DFT results

Within r2SCAN+rVV10, Na(CH4ON2)Cl·H2O [C2] is found to have a heat of formation of -0.93 eV atom⁻¹.
Within r2SCAN, Ag3 F6 Na3 O6 W2 [R$\bar{3}$, #148] is found to have a heat of formation of -2.21 eV atom⁻¹.
Ba1 Cu1 O5 Pr2 [P4/mbm, #127] was studied in r2SCAN, where its heat of formation equals -2.82 eV atom⁻¹.
Within r2SCAN, LiInSi$_2$O$_6$ pyroxene is found to have a heat of formation of -2.66 eV atom⁻¹.